DFT results

Crystal, System, Method, tin–chlorine bond length [angstrom], Height h above the top non-H atom of the adsorbate-free slab [angstrom]
"bare, unpassivated (100) TiN", "Sn atom (bonded to 4 Cl) of intact adsorbed SnCl4, coverage 0.86 per nm²", r²SCAN+rVV10, 2.64, 3.6